According to rev-vdW-DF2, CH₃CH₂OH* → CH₃CH₂O* + H* on Mo(110) precovered with 4.5 N(CH₃)₂/nm² (cell cross-section 1.12 nm^2) (remark: this method missed its lab check on clean surfaces' barriers; the layer rearranges into a higher form than its reference, and a lower one may exist; any barrier to entering the layer is left out) has an apparent activation energy relative to the gas-phase reactant of -0.06 eV.